Computed values

Task: estimate the r²SCAN result for intermetallic SrIr2In2 [I4/mmm, tetragonal].
Answer: resistivity ρ_a at room temperature 22 μΩ·cm and resistivity ρ_c at room temperature 13 μΩ·cm